Calculated properties

Calculations on monoclinic NbMoCr₂C₂ in Pm with SevenNet-l3i5 (machine-learned potential) yield a cell volume per atom of 11.8 Å³ per atom. With MACE-MPA-0 (machine-learned potential), we obtain for trigonal HfZrSnSe₆ in P3m1 (remark: doubtful: it relaxed to a cell whose proportions differ from the given one's by over 8%) a lowest zone-centre optic mode frequency (negative when imaginary) of 17.83 cm^-1. With GGA-PBEsol, we obtain for cubic W₆SnPb in Pm3̄ a density of states N(E) averaged over approximately EF ± 0.2 eV of 0.540 states/eV per atom. Calculations on rhombohedral SnGe₄S₃Te₂ in R3m (biaxially strained by +0.8% in the (0001) plane) with r²SCAN yield a hole effective mass (harmonic mean over directions) of 0.357 mₑ, a strain energy of 0.802 meV/atom and an average in-plane stress (tensile positive) of 0.662 GPa. With HSE06, we obtain for trigonal VTi₄S₆Se₄ in P3m1 (fixed VSn₄S₆Se₄ cell) a magnetization M of 0.07 μB per atom. Calculations on trigonal Ge₂In₂S₅ in P3̄m1 with HSE06 yield a computed electronic band gap of 0.91 eV. Calculations on SrZrTeO6 in P312 (at 9 GPa) with HLE17 yield an optical transition energy (median) of 9.997 eV. With GGA-PBEsol, we obtain for rhombohedral Li₇BiO₆ in R3 an effective mass of electrons of 0.73 mₑ. Calculations on Rb2GeClBr5 in I4mm with GGA-PBEsol yield a cell volume per atom of 30.8 Å³ per atom. With HSE06+D3, we obtain for orthorhombic N (nitrogen) in Immm (under 4.5 GPa) (remark: doubtful) a hole effective mass (harmonic mean over directions) of 3.319 mₑ. Calculations on Al6As3Sb2Bi in C2/m with SevenNet-0 (machine-learned potential) yield a modulus of rigidity (Hill average) of 20.30 GPa, a Young's modulus (Voigt–Reuss–Hill average) of 54.94 GPa, a Poisson's ratio from the Hill-averaged bulk and shear moduli of 0.353, a polycrystalline longitudinal elastic wave velocity vl of 4.078 km/s, a polycrystalline shear wave velocity of 1.943 km/s and a θD from the mean sound velocity of 233.7 K. With r²SCAN, we obtain for orthorhombic MgInF₅ in Immm an optical transition energy (median) of 13.85 eV. With PET-OMat-S (machine-learned potential), we obtain for tetragonal K₆ZnCdH₁₀ in I4̄2m (biaxially strained by -1% in the (001) plane) a strain energy of 0.325 meV/atom and an average in-plane stress (tensile positive) of -0.284 GPa. With GGA-PBEsol, we obtain for trigonal TaVN₂ in P3̄m1 a cell volume per atom of 9.6 Å³ per atom. With HSE06, we obtain for cubic Rh₄Ni₃PtGe₄ in P4̄3m (under 9 GPa) a cell volume per atom of 14.0 Å³ per atom. Calculations on orthorhombic Ru₄IrCu₃Al₈ in Amm2 with r²SCAN yield a cell volume per atom of 13.2 Å³ per atom. Calculations on rhombohedral CdTlSbS in R3m with r²SCAN yield a formation energy from the elements of -0.25 eV/atom. With r²SCAN, we obtain for triclinic Co₃RuNi₄Si₄ in P1̄ ((100) biaxial strain, ε∥ = +2%, ε⊥ = 0) a mean nearest-neighbor separation of 2.306 Å, a minimum distance from Si to its nearest neighbors of 2.261 Å and a distance from silicon to the furthest atom in its first coordination sphere of 2.906 Å. Calculations on trigonal PbBi₂O₆ in P3̄1m with r²SCAN yield a cell volume per atom of 16.1 Å³ per atom. With MACE-MPA-0 (machine-learned potential), we obtain for Cs4RbKBi2 in P-6 a bulk modulus K of 8 GPa. Calculations on tetragonal CuGaSnSe₄ in I4̄ with GGA-PBEsol yield a hole effective mass (harmonic mean over directions) of 0.151 mₑ. Calculations on tetragonal Ba₄Li₈SnBiAs₆ in I4̄2m with PET-OMat-S (machine-learned potential) yield a cell volume per atom of 23.4 Å³ per atom. Calculations on orthorhombic Ba₂CuPd₃Zn₄ in C222 (+1% strain applied along the [100] axis) with r²SCAN yield a computed electronic band gap of 0.00 eV. Calculations on hexagonal CaPdO₃ in P6₃/mmc (under 4 GPa) with PET-MAD-S 1.6 (machine-learned potential) yield a cell volume per atom of 12.1 Å³ per atom. With HSE12, we obtain for Cr3SnN in Pm-3m a computed electronic band gap of 0.00 eV. With GGA-PBEsol, we obtain for rhombohedral MnZn₇ in R3̄m a cell volume per atom of 13.5 Å³ per atom. Calculations on Zr2Te in Cmcm (+1.5% biaxial strain in the (010) plane) with GGA-PBEsol yield a density of states N(E) averaged over approximately EF ± 0.2 eV of 0.745 states/eV per atom, a strain energy of 5.329 meV/atom and an average in-plane stress (tensile positive) of 2.593 GPa. With GAM, we obtain for trigonal HfV₃Pb₂C₂ in P3m1 (remark: doubtful: it includes the strain energy of another functional's geometry) a formation energy from the elements of 0.10 eV/atom. With GGA-PBEsol, we obtain for Na2Sb2TeSe3 in P1 a computed smallest valence-to-conduction band gap at the same k-point of 0.537 eV. With r²SCAN, we obtain for VRuFePt in Pmmm (remark: doubtful) a cell volume per atom of 13.7 Å³ per atom. Calculations on rhombohedral In₄Al₃P₆Sb in R3m with r²SCAN yield a polycrystalline shear wave velocity of 3.042 km/s and a θD from the mean sound velocity of 346.4 K. With SOGGA11, we obtain for orthorhombic Co₃Pt₅ in Cmmm (ferromagnetic order) a magnetization M of 0.92 μB per atom.